trigonal Mg2HgZn5Se8 (P3m1, No. 156) | PET-OMat-S+D3(BJ) (machine-learned potential) | volume: 24.2 Å³/atom
ZrTi2Co6Sn3 (Immm) | r²SCAN | volume: 14.4 Å³/atom
Li2BaCaAs2 (P-3m1) | PBE0 | calculated smallest direct gap: 2.290 eV
trigonal Fe2Co (P-3m1, No. 164), -1.5% biaxial strain in the (0001) plane | EAM (force field) | lowest optical phonon at the zone centre (negative if imaginary): 152.8 cm⁻¹
trigonal In2GaN3 (P-3m1, No. 164), +1.5% uniaxial strain along [0001], other dimensions held | HSE | calculated smallest direct gap: 1.487 eV
tetragonal MgZn2O3 (I-4m2, No. 119), -0.75% biaxial strain in the (110) plane | PET-MAD-S 1.6 (machine-learned potential) | energy relative to the unstrained cell: 0.418 meV/atom | mean in-plane stress, positive in tension: -0.773 GPa
tetragonal Zn2SnSiAs4 (I-42m, No. 121), +1.6% biaxial strain in the (001) plane | HSE | calculated smallest direct gap: 0.628 eV | energy relative to the unstrained cell: 4.007 meV/atom | mean in-plane stress, positive in tension: 1.675 GPa
trigonal Sr3Se2Te (P-3m1, No. 164) | GGA-PBEsol | formation energy: -1.95 eV/atom
cubic YGaF6 (Fm-3m, No. 225), +2% biaxial strain in the (001) plane | WC | calculated band gap: 6.50 eV
Ba4AsSe2I (P2/m) | B3LYP | volume: 40.7 Å³/atom
Mo2ReSSe5 (Cm) | DFT-LDA | density of states within about 0.2 eV of the Fermi level: 0.540 states/eV per atom
fcc Cu, +1.5% biaxial strain in the (110) plane, other dimensions held | DFT-LDA | calculated band gap: 0.00 eV [experiment: unstrained Cu (Fm-3m): band gap = 0 eV (a metal, no gap)]